Simulation summary

gaseous Ga(C14H26N3)(Me)2 (C14H26N3 has SMILES CC(C)(C)NCc1ccc(CNC(C)(C)C)[n-]1), from the crystal with space group P-1, 2 formula units per primitive cell, hypothetical packing copied from the Al analogue by rev-vdW-DF2 => total dipole moment 2.23 D, mean Ga–N bond distance 2.226 angstrom, mean Ga–C bond distance 1.979 angstrom
GaEt3 adsorbed on amorphous Si3N4 with 4.3 NH2 and 4.3 NH per nm², coverage 0.86 per nm², intact by r²SCAN+rVV10 (remark: one small patch, and a learned potential made the glass; the surface is metastable, as it has a lower form) => adsorption-induced deformation energy of the surface 0.21 eV, E_def(adsorbate) 0.41 eV, interaction term of the adsorption energy, with adsorbate and surface in their deformed geometries -1.97 eV, nonlocal dispersion contribution to the adsorption energy -0.56 eV
the aqueous cleavage of the Si-Si bond of SiH3-SiH3 (a cluster model of silicon) by OH⁻ with N(CH3)4⁺, 3 further explicit waters, etchant at 1 mol/L, its parts already together, associative path by ωB97M-V/SMD//B3LYP-D4 (remark: this method missed its lab check) => maximum Gibbs energy rise from the reactants or any minimum to a later transition state at 25 °C 41.6 kJ/mol, log10 of the Eyring rate constant per bond (s⁻¹) at 25 °C and 1 M preassociated etchant 5.5
Mg interstitial in a-TaN, relaxed from the largest voids, site-averaged by r2SCAN meta-GGA (remark: a learned potential made the glass) => Bader partial charge of magnesium at rest, not at the saddle point 1.68 e, volume enclosed by the zero-flux surfaces around Mg at its equilibrium site 5.0 Å³, local moment on the Mg atom at its resting site 0.0 μB, dNN of Mg at its relaxed site 2.09 angstrom
α-cristobalite SiO2(101) with 4.9 single silanols per nm², ordered monolayer of the silanetriol C12H25F3O3Si (O-H* + R-Si(OH)3 → O-Si(OH)2R* + H2O, R = 12,12,12-trifluorododecyl), 4.9 molecules per nm², 2 per cell by r²SCAN+rVV10 on rev-vdW-DF2 geometries (remark: not checked against measurements; the silanes aren't cross-linked) => monolayer formation energy per molecule from the uncoated substrate and the vapor (negative values favorable) -1.68 eV
amorphous multicomponent oxide with In, Ga and Zn cations in a mole ratio of 10:1:1, O atom (bonded to 3 In and 1 Zn; 3.27 Å from the defect) at an O vacancy holding one H (charge +1; as H on metal; the missing O was bonded to 4 In; nearest metals In at 2.2 Å, In at 2.2 Å, In at 2.3 Å, In at 2.3 Å and In at 3.4 Å) by LAK on r²SCAN geometries (remark: such values missed their lab check; a learned potential made the glass) => C_Q(¹⁷O) 2.00 MHz
gas-phase electron-impact dissociative ionization e + CFClI → CFI⁺ + Cl + 2e by ωB97M-V//ωB97X-D3(BJ) (remark: not checked against measurements) => thermodynamic threshold energy at 0 K 12.04 eV
gas-phase reaction AsH2(iPr) → AsH2 + iPr by a collision-limit estimate on CCSD(T)//PBE0-D3(BJ) (remark: not checked against measurements) => log₁₀ of the upper-bound high-pressure-limit rate coefficient in s⁻¹ at 200 °C -8.4, log₁₀ of the upper-bound high-pressure-limit rate coefficient in s⁻¹ at 300 °C -3.7, log₁₀ of the upper-bound high-pressure-limit rate coefficient in s⁻¹ at 400 °C -0.4
gaseous Ru(CO)4(NMe3)⁺, doublet, cation of: tetracarbonyl(trimethylamine)ruthenium by ωB97X-D3(BJ) => minimum center–ligand bond length r(Ru–C) 1.934 angstrom, maximum centre-to-ligand Ru–C distance 1.986 angstrom, r(Ru-N) 2.197 angstrom, min ∠C-Ru-C 88 deg, largest angle subtended at Ru by two C atoms 167 deg, smallest angle subtended at ruthenium by its carbon and nitrogen neighbours 91 deg
one O atom on free-standing graphene with a single C vacancy by r²SCAN+rVV10 (remark: barely checked against measurements) => binding energy at the most stable site (relative to the free atom, positive if bound) 7.58 eV, energy relative to ½ O2 (at its deepest site) -4.77 eV, energy relative to an adatom on the pristine sheet (at its deepest site) -5.78 eV
monoclinic hafnia [P2₁/c, no. 14], Tiᵢ defect, net magnetization 0 μB (q = 0), 1 μB (q = -1) by r2SCAN meta-GGA (remark: the spin is unsure; a lower electronic state was found; such barriers missed their lab check, and real ones can be far lower) => classical activation energy for electron capture at charge 0, from the CC diagram 0.13 eV
gaseous TeH(SH), name: hydrido(sulfanyl)tellurium by r²SCAN-D4//ωB97X-D3(BJ) (remark: not checked against measurements) => vertical IE 8.83 eV, adiabatic ionisation potential (AIP) 8.28 eV, electron affinity at the fixed neutral geometry 0.21 eV, adiabatic electron affinity 1.21 eV, anion vertical detachment energy 2.01 eV
gas-phase dissociation Ru(NMe2)3⁺ → Ru(NMe2)2 + NMe2⁺ by ωB97M-V//ωB97X-D3(BJ) (remark: not checked against measurements; a ground state's spin is unsure; the ion is taken intact, though it has a lower isomer) => dissociation energy (T = 0 K) 5.32 eV
CH2OH adsorbed on Mo(110) by r²SCAN+rVV10//rev-vdW-DF2 (remark: the same calculation in rev-vdW-DF2 missed its lab check) => ΔEf (vs. CH₄(g), H₂O(g), H₂(g)) 0.46 eV
CH2OH adsorbed on Hf/N-terminated HfN(100) by rev-vdW-DF2 (remark: the program warned about an electronic state) => minimum adsorbate–surface C–Hf distance 2.38 angstrom, minimum adsorbate–surface O–Hf distance 2.28 angstrom, longest C-H bond length in the adsorbate 1.11 angstrom, C-O bond length of the adsorbed species 1.51 angstrom, O-H bond length of the adsorbed species 0.97 angstrom
two-atom system of uncharged N and Sc in free space, lowest-lying state found, classical elastic scattering, repulsive part of the interaction, N initially at rest, vs. Sc lab kinetic energy by scalar-relativistic r²SCAN (remark: not checked against measurements; the basis may hold a barely bound electron too tightly) => cross-section for nuclear stopping at an energy of 1263 eV 532 eV Å², cross-section for nuclear stopping at an energy of 4210 eV 793 eV Å², cross-section for nuclear stopping at an energy of 12629 eV 945 eV Å²